Ti at the Rh(111)/N-terminated wurtzite AlN(000-1) coincidence interface, interfacial solute density of one atom per 0.75 nm², 4:3 surface cells in coincidence at 30°, AlN side strained by -0.1% and -0.1%
functional: PBEsol
remark: the same calculation in r2SCAN missed its lab check; an idealized interface, with no sites tried inside the AlN
Rice-Wang change in work of separation per solute atom, solute on the Rh fracture surface (negative if embrittling): 0.70 eV